Simulation summary

With PBEsol, we obtain for monoclinic Ga2Al10As7PSb4 [Cm, no. 8] a mixing enthalpy with respect to P3m1 GaAl5As4Sb2 and P3m1 GaAl5P4Sb2 of 3.897 meV per atom.